A Zn atom (bonded to 5 O; 2.90 Å from the defect) at an O vacancy holding two H (charge +2; as one H on metal and a hydroxyl; the missing O was bonded to 1 In, 1 Ga and 1 Zn; nearest metals In at 2.0 Å, Ga at 2.0 Å, Zn at 2.5 Å, Zn at 2.9 Å and Ga at 2.9 Å) in amorphous InGaZnO4 (cooled at 3 K/ps) was studied in r2SCAN (remark: such values missed their lab check; a learned potential made the glass), where its C_Q (e²qQ/h) of ⁶⁷Zn equals -15.3 MHz and its ηQ equals 0.62.